Calculated properties

* K2NiF4-type potassium tetrafluorocobaltate(II): DFT (r2SCAN) density of states within about 0.2 eV of the Fermi energy 0.567 states/eV per atom, DOS spin polarization near E_F -100 %, maximum atom-resolved spin moment 2.747 Bohr magnetons
* Mg2Sc3Ni2 (Cmmm): PET-OMat-S (machine-learned potential) E_form -0.26 eV/atom
* (010) LaSbP₂ surface (Cm, #8), t_film = 11.9 Å: LAK valence band maximum below the vacuum level 4.53 eV
* Y₃AlSe₂, (001) film, thickness ≈ 13 Å, indices referred to the ordered cell: optPBE-vdW work function φ 3.09 eV